When NdP3O9 in C2221 is calculated with r²SCAN, the electron effective mass along c is 0.54 m₀, the electron effective mass along the a axis is 0.61 m₀ and the electron effective mass along the b axis is 0.66 m₀.

We ran r2SCAN+rVV10 on LiUO2(AsO4)·4H2O in #85 and found that its K0 is 32 GPa.

We ran r2SCAN+rVV10 on C4H12N4O7Zn in #2 and found that its electron effective mass at 2° from the a axis is 8.0 m₀.

We ran r2SCAN+rVV10 on CoK2S2 in #72 and found that its electron effective mass along c is 6.4 m₀.

When FeNiZnF6 in #102 is calculated with r2SCAN+U, the conduction-band effective mass is 0.50 m₀.

When In2YCa3 in #26 is calculated with r²SCAN, the elastic stiffness constant C11 is 75.4 GPa, the elastic stiffness constant C12 is 21.9 GPa, the elastic stiffness constant C13 is 24.7 GPa, the elastic stiffness constant C22 is 71.0 GPa, the elastic stiffness constant C23 is 17.6 GPa and the elastic stiffness constant C33 is 56.0 GPa.

When V3Ru4Ge in R-3m is calculated with r²SCAN, the free-carrier plasma energy without interband screening is 3.05 eV, the smallest eigenvalue of the unscreened plasma frequency tensor is 2.18 eV, the energy of the lowest plasmon mode is 18.05 eV, the solar absorptance αs (opaque) is 39 %, the luminous transmittance T_lum for a 10 nm thin film is 9 % and the hyperbolic bandwidth is 0.00 eV.

When lithium rhodanide in #62 is calculated with r²SCAN, the EFG Vzz (N) is -3.48 ×10²¹ V/m², the EFG asymmetry parameter η at the N site is 0.07, the absolute value of eQV_zz/h at the nitrogen nucleus is 1.72 MHz, the maximum nitrogen nuclear quadrupole resonance (NQR) frequency is 1.32 MHz, the EFG Vzz (S) is 21.3 ×10²¹ V/m² and the EFG asymmetry parameter η at the S site is 0.06.